crystal  symmetry  system  theory  remark  result
SnBi2As2S7  Cm, #8  -  r²SCAN  -  calculated band gap 0.17 eV
InGa2AlP4  P3m1, #156  (11-20) surface, t_film = 3.9 Å  HISS  -  calculated band gap 3.01 eV
Y2ScIrGa3SnGe  Pm  -  PET-MAD-S 1.6 (machine-learned potential)  -  transverse speed of sound in a polycrystal 2.634 km/s; elastic Debye temperature 320.9 K
Ba2HgO2Br2  C2/m  (010) surface, 4.2 Å film  HISS+SOC  -  ionization potential 7.41 eV
V3PO7  -  (11-20) film, about 8 Å thick (on the ordered crystal's own axes), with Mn for the outermost V  PBEsol+U  -  largest spin moment on one atom 4.712 μB
MgRh2Si  Fm-3m  -  HSE  -  volume 13.1 Å³ per atom
FrZnAs  P-6m2, #187  Ga at the Zn position (Ga_Zn), 1-in-12 replacement  r²SCAN  -  lattice constant a 4.260 Å; lattice constant c 6.105 Å; mean distance from the doped site to its 3 nearest neighbours 2.457 Å; change in volume per atom 0.789 %
In2SnSe  I-42d, #122  (110) surface, t_film = 9.0 Å  r²SCAN  -  ionization potential 4.72 eV
Co3RhPt2Al8  Cm  -  r2SCAN+rVV10  -  formation energy -0.68 eV per atom
Mg3TiRh4  R-3m  neutral Rh-on-Ti antisite, 32-atom cell  GGA-PBEsol  -  density of states within about 0.4 eV of the Fermi level 0.564 states/eV per atom
Y2IrNiZn  Imm2  -  r²SCAN  -  volume 19.2 Å³ per atom
ScTi3In3  P6_3/m, #176  (0001) surface, t_film = 4.7 Å  r2SCAN+SOC  doubtful: it includes the strain energy of another functional's geometry  surface energy 1.24 J/m²